r2SCAN meta-GGA run on Fr2CsCuF6 in Fm-3m finished: hole effective mass mh* harmonically averaged over directions = 1.775 m0, maximum local spin moment = 1.222 Bohr magnetons
SOGGA11 run on HgSe2Zn in P3m1 finished: hole effective mass mh* harmonically averaged over directions = 0.249 m0, GH = 17.43 GPa, VRH-averaged elastic modulus E = 45.57 GPa, C11 = 64.14 GPa, C12 = 33.03 GPa
r2SCAN meta-GGA run on BeMg4Se2Te3 in Imm2 (remark: doubtful) finished: hole effective mass mh* harmonically averaged over directions = 0.566 m0
r2SCAN meta-GGA run on CdHgMg3SeTe4 in Cm finished: hole effective mass mh* harmonically averaged over directions = 0.358 m0, highest Γ-point phonon frequency of the simulation cell = 281.4 cm⁻¹, Cd4HgSeTe4–Mg4HgSeTe4 mixing energy (Imm2 endmembers as reference) = -3.387 meV atom⁻¹
HSE06 hybrid DFT run on MgNa2SSe3Sn in Cm (remark: doubtful) finished: hole effective mass mh* harmonically averaged over directions = 1.106 m0
r²SCAN+rVV10 run on NO2ScTi in I212121 finished: hole effective mass mh* harmonically averaged over directions = 0.865 m0
DFT (PBEsol) run on BeCdMg2Te4 in Cm finished: hole effective mass mh* harmonically averaged over directions = 0.324 m0, GH = 15.66 GPa, VRH-averaged elastic modulus E = 41.74 GPa, highest Γ-point phonon frequency of the simulation cell = 435.5 cm⁻¹, BeCd3Te4–BeMg3Te4 mixing energy (Cm endmembers as reference) = 1.450 meV atom⁻¹, Poisson's ratio from the Hill-averaged bulk and shear moduli = 0.332
DFT (PBEsol) run on BaCl2H in P2/m (remark: doubtful) finished: hole effective mass mh* harmonically averaged over directions = 1.283 m0
DFT (PBEsol) run on Li2LuS3SeY in Pm finished: hole effective mass mh* harmonically averaged over directions = 0.828 m0, GH = 32.22 GPa, VRH-averaged elastic modulus E = 79.92 GPa, Poisson's ratio from the Hill-averaged bulk and shear moduli = 0.240, longitudinal wave speed cL in a polycrystal = 4.457 km s⁻¹
WC run on Cd5MgS4Te2 in Cm (remark: doubtful) finished: hole effective mass mh* harmonically averaged over directions = 0.317 m0
MS-PBEl run on ScKF4 in P4/mmm (remark: doubtful) finished: hole effective mass mh* harmonically averaged over directions = 2.399 m0
MS1 run on Zn5S2Te3 in Imm2 finished: hole effective mass mh* harmonically averaged over directions = 0.361 m0
DFT (PBEsol) run on aluminum orthoarsenate in I41md finished: hole effective mass mh* harmonically averaged over directions = 1.349 m0, GH = 134.8 GPa, VRH-averaged elastic modulus E = 335.3 GPa, structural energy difference relative to the I-4 form = -52.90 meV atom⁻¹, Poisson's ratio from the Hill-averaged bulk and shear moduli = 0.243, longitudinal wave speed cL in a polycrystal = 8.919 km s⁻¹
DFT (PBEsol) run on AsB4P2Sb in Amm2 finished: hole effective mass mh* harmonically averaged over directions = 0.253 m0, GH = 124.0 GPa, VRH-averaged elastic modulus E = 288.0 GPa, Poisson's ratio from the Hill-averaged bulk and shear moduli = 0.161, empirically estimated Vickers hardness = 18.73 GPa
DFT (PBEsol) run on Ca2AlGaTa2O10 in C2 finished: hole effective mass mh* harmonically averaged over directions = 2.330 m0, highest Γ-point phonon frequency of the simulation cell = 909.6 cm⁻¹
mBJ run on Mg4ZnTe5 in I-4m2 finished: hole effective mass mh* harmonically averaged over directions = 0.565 m0
r2SCAN meta-GGA run on Ba5Sb2OSe in P4/mmm finished: hole effective mass mh* harmonically averaged over directions = 0.287 m0
r2SCAN meta-GGA run on kesterite Cu2CdGeS4 in I-4 finished: hole effective mass mh* harmonically averaged over directions = 0.366 m0
DFT-LDA run on GeO12Se4Si in P-1 (remark: doubtful) finished: hole effective mass mh* harmonically averaged over directions = 3.675 m0
r2SCAN meta-GGA run on HgS3Te2Zn4 in Imm2 finished: hole effective mass mh* harmonically averaged over directions = 0.499 m0
AM05 run on Ca2S3SeZn2 in Pm finished: hole effective mass mh* harmonically averaged over directions = 0.559 m0
BEEF-vdW run on In2Se4Sr in I422 finished: hole effective mass mh* harmonically averaged over directions = 0.794 m0, GH = 13.85 GPa, VRH-averaged elastic modulus E = 35.13 GPa, C11 = 35.40 GPa, C12 = 19.48 GPa
DFT-LDA run on AlCl6LiTl2 in Fm-3m finished: hole effective mass mh* harmonically averaged over directions = 0.839 m0
r2SCAN meta-GGA run on Cu2Se4ZnZr in I-4 (remark: doubtful) finished: hole effective mass mh* harmonically averaged over directions = 0.736 m0
r2SCAN meta-GGA run on GaNbO4 in I-4 (remark: doubtful) finished: hole effective mass mh* harmonically averaged over directions = 3.858 m0
r2SCAN meta-GGA run on AgBr2Cl4Fr2Y in I4/mmm finished: hole effective mass mh* harmonically averaged over directions = 0.822 m0
r2SCAN meta-GGA run on Ag2CaSe4Sn in I-42m (remark: doubtful) finished: hole effective mass mh* harmonically averaged over directions = 0.405 m0
DFT-LDA run on AlCuIn4Te8 in P-42m (remark: doubtful: the gap is so narrow that the bands may be inverted) finished: hole effective mass mh* harmonically averaged over directions = 0.154 m0
AM05 run on CdF6Rb2Zn in Fm-3m (remark: doubtful) finished: hole effective mass mh* harmonically averaged over directions = 1.067 m0
DFT (PBEsol) run on CdNa2O4Zr in I-4 (remark: doubtful) finished: hole effective mass mh* harmonically averaged over directions = 2.304 m0
optB86b-vdW run on Ga2In2SSe3 in Pm finished: hole effective mass mh* harmonically averaged over directions = 0.232 m0
r2SCAN meta-GGA run on Ba2O9Sn2SrTi in P-3m1 (remark: doubtful) finished: hole effective mass mh* harmonically averaged over directions = 1.112 m0